vdW-DF gives Fe4Co2PdNi in P4mm, #99 a magnetic moment of 1.9 μB/atom.
DFT (PBEsol) predicts that Eu4MgZn3Ge4 in Imm2 has a magnetic moment of 2.3 μB/atom.
DFT (LDA) predicts that U2PdC2 in I4/mmm, #139 has a magnetic moment of 0.5 μB/atom.
DFT (PBEsol) predicts that CoTiCl6 in R-3, #148 (at the lattice parameters of MnTiCl6) has a magnetic moment of 0.4 μB/atom.
hybrid DFT (HSE06) gives NpNi2 in R-3m, #166 a magnetic moment of 0.0 μB/atom. Experiment gives NpNi2 (Fd-3m) a saturation moment per atom of 0.4 μB.
BLYP gives diiron carbide in I4/mcm, #140 a magnetic moment of 1.2 μB/atom. Experiment gives Fe2C (ε) a saturation moment per atom of 1.15 μB.
r2SCAN+D3(BJ) predicts that rhenium hexafluoride in R-3, #148 (at the lattice parameters of MnF6) has a magnetic moment of 0.1 μB/atom.
OFR2 gives ScCrO4 in I4_1/amd, #141 (moments aligned ferromagnetically) a magnetic moment of 0.2 μB/atom.
DFT (PBEsol) gives GdMnTiSn2 in I-4m2, #119 (remark: not the ground state; doubtful) a magnetic moment of 1.7 μB/atom.
LDA (VWN) gives FeMn in Pm-3m, #221 (remark: doubtful: the result may owe much to the strain of another method's geometry) a magnetic moment of 1.6 μB/atom.
TM predicts that CrNi2Rh in P4/mmm has a magnetic moment of 0.4 μB/atom.
TM predicts that CoRu5Sn6 in C2/m (remark: doubtful) has a magnetic moment of 0.3 μB/atom.
WC predicts that GdAlH6 in R-3m, #166 (at the lattice parameters of PrAlH6) has a magnetic moment of 0.9 μB/atom.
DFT (LDA) predicts that Cu2Sb-type MnAlGe in P4/nmm has a magnetic moment of 0.7 μB/atom. When it is measured, the saturation moment per atom is 0.567 μB (Cu2Sb type).
DFT (PBEsol) predicts that SrMnZnP in P4/nmm, #129 has a magnetic moment of 0.3 μB/atom.
DFT (r2SCAN) gives Ru8Ag in I4/mmm a magnetic moment of 0.6 μB/atom.
LDA (VWN) predicts that Mn3Pt12Cu in P4/mmm, #123 has a magnetic moment of 0.8 μB/atom.
DFT (PBEsol) predicts that Fe3Co2PtNi2 in Fmmm, #69 has a magnetic moment of 1.6 μB/atom.
N12 gives Mn2CoAl in F-43m (-0.75% biaxial strain in the (110) plane) (remark: doubtful) a magnetic moment of 0.5 μB/atom. When unstrained Mn2CoAl (inverse Heusler, F-43m) is measured, the saturation moment per atom is 0.5 μB.
DFT (PBEsol) gives Mn4WIn3 in P4/mmm, #123 a magnetic moment of 0.9 μB/atom.
AM05 gives MgMnRu2 in R-3m, #166 a magnetic moment of 0.0 μB/atom.
LAK gives CrSO6 in P4/mmm a magnetic moment of 0.3 μB/atom.
hybrid DFT (HSE06) gives SnReS4 in C2/m, #12 a magnetic moment of 0.5 μB/atom.
DFT (r2SCAN) predicts that GaCoF6 in R-3, #148 (+1.5% [0001] uniaxial strain) has a magnetic moment of 0.5 μB/atom.
DFT (LDA) predicts that Zr2FeAl3 in R-3m, #166 (noncollinear tetrahedral spin configuration) has a magnetic moment of 0.0 μB/atom.
SOGGA11 gives Mn2NiMoO6 in R3, #146 (at a pressure of 6 GPa) a magnetic moment of 0.8 μB/atom.
r2SCAN+rVV10 gives Ni2Co4Al3 in P-3m1, #164 (at the lattice parameters of Ti2Co4Al3) a magnetic moment of 0.8 μB/atom.
N12 predicts that CsCl-type cobalt monosilicide in Pm-3m, #221 has a magnetic moment of 0.2 μB/atom.
DFT (PBEsol) gives Pb4MnSe2Te3 in I4mm, #107 (-2.4% biaxial strain parallel to (001)) (remark: not the ground state) a magnetic moment of 0.5 μB/atom.
OFR2 gives NiZn in Pm-3m, #221 (at the lattice parameters of NiNb) a magnetic moment of 0.0 μB/atom.
WC gives HfTiCl6 in Fm-3m, #225 a magnetic moment of 0.2 μB/atom.
DFT (PBEsol) predicts that manganese carbodiimide in P6_3/mmc, #194 (at the lattice parameters of CoCN2) has a magnetic moment of 0.6 μB/atom.